DFT results

* BaBe₃O₄ [No. 190]: PBE elastic constant C33 259.1 GPa, elastic constant C44 55.88 GPa, Poisson's ratio (Hill average) 0.259, longitudinal speed of sound in a polycrystal 7.398 km/s, transverse speed of sound in a polycrystal 4.219 km/s, elastic Debye temperature 625.8 K
* GeMnRh [No. 189], -3% uniaxial strain along [1-100], other dimensions held: PBEsol net moment 1.3 μB per atom